Compound	Symmetry	System	Method	Remark	Result
N-vacancy–2F complex near the interface of a SiO₂ overlayer on GaN(1-100)	-	within GaN, 0.5 Å from interface no. 1	r2SCAN	one site in one model; includes a wider rearrangement of the stack; the carrier is trapped on other atoms nearby; its depth differs with its charge; not checked against measurements	binding energy (positive if bound) relative to 2 free F atoms (Fermi level at the CBM of GaN) 10.23 eV
GaP (F-43m) with Sc on 3.12% of the Ga sites (7.7×10²⁰ cm⁻³)	-	periodic array of neutral dopants, at the undoped r2SCAN lattice, no spin-orbit coupling	TASK on r2SCAN geometries	not checked against measurements	shift of the valence band edge on doping (aligned at the host's cores) -0.065 eV; spectral weight kept by the valence band edge 97 %; share of the valence band edge on Sc 3.1 %; shift of the conduction band edge on doping (aligned at the host's cores) -0.175 eV; spectral weight kept by the conduction band edge 58 %; share of the conduction band edge on Sc 36 %
Hf-site Ga near the a-HfO₂/a-InGa₃Zn₂O₈ interface	-	1.7 Å into the amorphous HfO2 from interface 1, at a site bonded to 5 O, Fermi level at the VBM of amorphous InGa3Zn2O8, against α-Ga and hcp Hf	r2SCAN	one site in one model; not checked against measurements	formation energy (charge -1) 7.20 eV
Ge (Fd-3m) with Mg on 0.781% of the Ge sites (3.4×10²⁰ cm⁻³)	-	periodic array of neutral dopants, at the undoped r2SCAN lattice, conduction band edge taken at L	r2SCAN	not checked against measurements	change from spin-orbit coupling in the Fermi level's depth in the band (undoped host with as many holes in rigid bands) 0.091 eV
polar o-HfO₂ with 12.5% of the cations replaced by Ti	-	0% biaxially strained (111) film, disorder represented by a single Hf₂₈Ti₄O₆₄ SQS, concerted polarization flip via Pbcm as the oxygens pass between cations from one side of their plane to the other	HSE06 on r2SCAN+rVV10 geometries	-	calculated band gap (at the transition state) 4.60 eV
GaEt3 adsorbed on bare θ-TaN(0001), ending in Ta	-	coverage 1.12 per nm², reacted: split into GaC4H10 (on Ta), C2H4 (on Ta) and H (on Ta), 1 Ga-C and 1 C-H bonds opened	rev-vdW-DF2	the same calculation in r2SCAN+rVV10 missed its lab check; the surface is metastable, as it has a lower form; other products may be lower	reactive adsorption energy from the gas (negative if exothermic) -5.17 eV
Cu substituting for Si at the coincidence interface of tetragonal MoSi2(110) with N-terminated TiN(111)	-	one solute atom per 0.71 nm², matched at 4:9 surface cells, rotated by 0.1°, TiN strained by 0.9% and 0.6%	r2SCAN	this method missed its lab check; an idealized interface, with no sites tried inside the TiN; the fracture surfaces are metastable	Rice-Wang change in the work of separation per solute atom (negative if embrittling) (solute on the MoSi2 fracture surface) -0.34 eV; change in the work of separation per area (solute on the MoSi2 fracture surface) -0.08 J/m²
gaseous CF2CFCF2	-	name: pentafluoroallyl radical	binary-encounter-Bethe (BEB) theory on G0W0 levels//ωB97X-D3(BJ)	not checked against measurements	electron-impact ionization rate coefficient (Maxwellian electrons, kT = 2 eV) 1.6e-16 m³/s; electron-impact ionization rate coefficient (Maxwellian electrons, kT = 3 eV) 1.1e-15 m³/s; electron-impact ionization rate coefficient (Maxwellian electrons, kT = 5 eV) 7.6e-15 m³/s; electron-impact ionization rate coefficient (Maxwellian electrons, kT = 10 eV) 4.9e-14 m³/s
the reaction CH3OH* → CH2OH* + H* on Mo/Si-terminated tetragonal MoSi2(110)	-	-	harmonic transition-state theory on r2SCAN+rVV10//rev-vdW-DF2	the same calculation in rev-vdW-DF2 missed its lab check on barriers; the barrier may be too low, as DFT didn't follow the whole path	log10 of the forward rate constant in s⁻¹ (200 °C) -0.6; log10 of the forward rate constant in s⁻¹ (300 °C) 1.7; log10 of the forward rate constant in s⁻¹ (400 °C) 3.3; log10 of the backward rate constant in s⁻¹ (300 °C, per site at unit coverages) 6.2; log10 of the reaction probability per collision from the gas (300 °C) -6.6
trigonal ditantalum nitride	P-31m	V_N–B complex, lowest-energy N site, B with 6 Ta neighbours, incl. vacancy formation energy, B from B₂H₆ with H₂ as by-product, μ(N) from elemental N	RPBE on rescaled r2SCAN geometries	not checked against measurements	solution energy (without zero-point energy) 0.84 eV; solution energy (with zero-point energy from r2SCAN) 0.55 eV
free-standing Hf₀.₅Zr₀.₅O₂ slab (parent phase: monoclinic P21/c, orientation: (111), cation layers: 6)	-	Hf and Zr in alternate planes, bare, doped with 1 Ti for Hf per 49 Å² cell, dopants in the second cation layer	PBEsol on r2SCAN+rVV10 geometries	not checked against measurements	solution energy (taking up rutile TiO2 and giving off monoclinic HfO2) 0.121 eV per Ti; change on doping in the vacuum-level step (face near the dopants minus far face) 0.12 eV
gas-phase dissociative ionization e⁻ + Fe(CO)4(PMe3) → Fe(CO)3(PMe3) + CO⁺ + 2 e⁻	-	-	PBE0-D3(BJ)//ωB97X-D3(BJ)	not checked against measurements; the double hybrid and the other functionals disagree; a ground state's spin is unsure	thermochemical threshold energy at 0 K 15.76 eV
clean Si0.25Ge0.75(001)-2×1	-	band of the symmetric C-H stretch of CH3 bonded to Si (one mode per cell) at the reacting site after the step SiH3CH3(g) → SiH2CH3* + H* (at the two atoms of one dimer (bare Si and bare Si)), 2.5 nm² cell	r2SCAN+rVV10	the product may have lower forms	mean length of the stretching bonds 1.094 Å; Cartesian force constant between the bond's two atoms (along the bond) 30.2 eV/Å²
gaseous MoF5(hmds)	-	name: (bis(trimethylsilyl)amido)pentafluoromolybdenum	binary-encounter-Bethe (BEB) theory on G0W0 levels//ωB97X-D3(BJ)	not checked against measurements	total electron-impact ionization cross section at 12 eV 0.295 Å²; total electron-impact ionization cross section at 15 eV 2.51 Å²; total electron-impact ionization cross section at 20 eV 10.1 Å²; total electron-impact ionization cross section at 30 eV 21.9 Å²; total electron-impact ionization cross section at 50 eV 32.5 Å²; total electron-impact ionization cross section at 70 eV 35.6 Å²
α-Al2O3	R-3c	Cl on O's site next to N on O's site, charge +1, spin 1/2, about C1 symmetry, nucleus: Al with 5 O at 1.87 to 1.99 Å and 1 N at 1.93 Å, 1.93 Å from the atom with the most spin	r2SCAN on HSE06 geometries	the isotropic part lacks core polarization	isotropic ²⁷Al hyperfine coupling a -20.6 MHz; axial ²⁷Al hyperfine coupling b (A∥ = a + 2b) 1.06 MHz
hydrolytic Si–N scission by the acid H₃O⁺(aq) in a Si(NH₂)₃-NH₂ cluster representing silicon nitride	-	associative attack at 1 molar etchant, with 2 more water molecules included explicitly	ωB97M-V/SMD//B3LYP-D4	this method missed its lab check; the change with temperature is unreliable; ωB97M-V's Si-N barriers are far below those from measured etch rates	Gibbs energy barrier at 80 °C (largest rise from the reactants or any minimum reached first) 33.6 kJ/mol; log10 of the Eyring rate per bond in s⁻¹ (80 °C, 1 mol/L of etchant) 7.9; Gibbs energy barrier at 160 °C (largest rise from the reactants or any minimum reached first) 32.2 kJ/mol; log10 of the Eyring rate per bond in s⁻¹ (160 °C, 1 mol/L of etchant) 9.1
ZrN	Fm-3m	dissolved Cr, rich limits set by the pure elements or spontaneous vacancies, ignoring other compounds	PBEsol on r2SCAN geometries	not checked against measurements	equilibrium activation energy of diffusion as an interstitial, from its most stable site (Zr-rich) 4.92 eV; equilibrium activation energy of diffusion as an interstitial, from its most stable site (N-rich) 7.89 eV
single Al adatom at a B-type step on Al(111) with Ge in every other edge site	-	-	r2SCAN+rVV10	this method missed its lab check on metal adatoms; the added element's arrangement is assumed; one such structure, met by chance	adsorption energy from the free atom, once it has entered or rearranged the surface -3.448 eV
3C-SiC	F-43m	Hf on C's site, neutral, Hf relaxed off the site, like an interstitial beside a vacancy	PBEsol (partly with r2SCAN force constants) + T-matrix	not checked against measurements; from a small supercell, whose images affect the defect strongly	lowest resonant phonon-scattering frequency (sharp or broad, from the scattering phase shifts) 2.9 THz
an extra Ti atom in amorphous Mo2C	-	relaxed from the largest voids, mean over sites	r2SCAN	this method missed its lab check; a learned potential made the glass; single hops understate the barrier to diffusion	barrier of the easiest single hop 1.96 eV; solution energy at the easiest hop's saddle (against bulk Ti) 1.85 eV
In-Ga-Zn oxide (amorphous, 5:1:3 metal atomic ratio)	-	O atom (bonded to 1 In and 3 Zn; 2.97 Å from the defect) at an O vacancy holding one H (charge +1; as H on metal; the missing O was bonded to 2 In and 2 Zn; nearest metals Zn at 1.8 Å, In at 2.2 Å, In at 2.2 Å, Zn at 2.9 Å and Zn at 3.5 Å)	r2SCAN	such values missed their lab check; a learned potential made the glass	quadrupole coupling C_Q of ¹⁷O 3.47 MHz; field-gradient asymmetry η 0.46
cubic iridium	Fm-3m	beryllium substitutional	r2SCAN	not checked against measurements	solution energy (against bulk Be) -0.28 eV
bare (001) face of tetragonal W₂N adopting the β-Mo₂N structure	-	ordered monolayer of the amine C4H11N (R-NH2 → RNH2*, R = butyl), 3.64 × 10¹⁴ molecules/cm², 2 per cell	BEEF-vdW on rev-vdW-DF2 geometries	this kind of calculation missed its lab check; such changes were mostly too negative	change in work function on coating -1.99 eV
reaction of Ti(CH₃)(NH₂)Cl₂ with NH₃ to form Ti(CH₃)(NH₂)₂Cl and HCl in the gas phase	-	-	r2SCAN-D4//ωB97X-D3(BJ)	the same calculation in ωB97M-V missed its lab check on transition metals' reaction enthalpies	reaction enthalpy at 298 K 87.3 kJ/mol
hexagonal titanium	P6₃/mmc	-	RPBE on rescaled r2SCAN geometries	not checked against measurements	bulk ballistic conductance per area at 300 K (along [0001]) 0.690 ×10¹⁵ S/m²
rutile germania	P4₂/mnm	substitutional yttrium impurity at the germanium site, charge +1, spin 1, about C2v symmetry, nucleus: O with 3 Ge at 1.87 to 1.92 Å, 2.55 Å from the atom with the most spin, mean of 4 alike	HSE06	-	isotropic ¹⁷O hyperfine coupling a -1.53 MHz; axial ¹⁷O hyperfine coupling b (A∥ = a + 2b) -2.90 MHz; quadrupole coupling eQVzz/h of ¹⁷O 7.56 MHz; field-gradient asymmetry η 0.03; net spin on the atom (in its Voronoi cell) 0.029 electrons; net s spin on the atom (in its PAW sphere) 0.001 electrons
tetragonal GaAlSb₂	P-4m2	substitutional hafnium impurity at the gallium site, ordered phase of the alloy	r2SCAN+rVV10 with HSE06 band edges	such peaks were too low in GaN; this method missed its lab check on levels	emission peak if radiative (hole capture at charge 0) 0.76 eV
decomposition of Rh(CH₂CHCH₂)(CH₂CHCH)* to Rh(CH₂CHCH₂)* + CH₂CHCH* on the (110) face of RhAl terminated by both aluminum and rhodium and carrying 11.9 Al adatoms per square nanometer	-	slab cell with a surface area of 1.01 nm²	harmonic transition-state theory on optB88-vdW//rev-vdW-DF2	the same calculation in rev-vdW-DF2 missed its lab check on clean surfaces' barriers; DFT didn't follow the whole path	log10 of the forward rate constant in s⁻¹ (200 °C) 10.2; log10 of the forward rate constant in s⁻¹ (300 °C) 10.7; log10 of the forward rate constant in s⁻¹ (400 °C) 11.1; log10 of the backward rate constant in s⁻¹ (300 °C, per site at unit coverages) -1.5
C interstitial defect in the vicinity of the nitrided SiO₂/4H-SiC{0001} polar-face interface	-	0.6 Å into the amorphous SiO2 from interface 2, the C face, (000-1), of 4H-SiC against nitrided SiO2, bonded to 2 C at charge +2, bonded to 1 C + 3 Si at charge -2	HSE06	one site in one model; one charge is only metastable; includes a wider rearrangement of the stack; its rebonding leaves an atom further out short of a bond; the defect moves or rebonds away from this site; not converged with the cell's size; its depth differs with its charge; this method missed its lab check; includes rebonding	vertical level above valence band of 4H-SiC (charge -1 to 0) 2.10 eV; relaxation energy after the vertical transition (charge -1 to 0) 1.84 eV; mass-weighted displacement ΔQ between the charge states (0/-1) 18.6 amu^½ Å
uncoated AlN(10-10) substrate	-	ordered monolayer of the amine C12H27N (R-NH2 → RNH2*, R = dodecyl), 3.24 × 10¹⁴ molecules/cm², 1 per cell	BEEF-vdW on rev-vdW-DF2 geometries	this kind of calculation missed its lab check; such changes were mostly too negative; protons moved, so the layer isn't quite the equation's product	change in work function on coating (the step in the vacuum level, with no band bending) -0.26 eV
α-quartz SiO₂(10-10) with 7.6 vicinal silanols per nm²	-	etch step (*O)3Si(OH) + H2O(g) → (*O)2Si(OH)2 + *OH (H2O breaking the Si-O back bond), A_cell = 1.31 nm²	transition-state theory on HSE06-D3(BJ)//r2SCAN+rVV10	r2SCAN+rVV10 missed its lab check on barriers	log10 of the rate of crossing the barrier in s⁻¹ (from the gas at 1 Torr, per free site, 25 °C) -23.3; log10 of the rate of crossing the barrier in s⁻¹ (from the gas at 1 Torr, per free site, 250 °C) -12.6; log10 of the rate of crossing the barrier in s⁻¹ (from the gas at 1 Torr, per free site, 600 °C) -6.7; log10 of the rate constant of crossing the barrier in s⁻¹ (from the adsorbed state, 25 °C) -22.2; log10 of the rate constant of crossing the barrier in s⁻¹ (from the adsorbed state, 250 °C) -7.4; log10 of the rate constant of crossing the barrier in s⁻¹ (from the adsorbed state, 600 °C) 0.5
organosilicate glass (SiCOH) with one methyl group to each Si (modelled as Si22C22O33H66)	-	reaction Si-CH3 + H2S → Si-SH + CH4 of one molecule with one Si-CH3 bond, at one 1.84 Å bond picked for a low transition state, with the attacked Si bonded to 3 O and 1 C, and the leaving C to 3 H and 1 Si at angles of 111°, 111° and 112° to the bond, in the product	r2SCAN+rVV10	the glass is a bond-switching model	distance from the attacked Si to the molecule's S 2.12 Å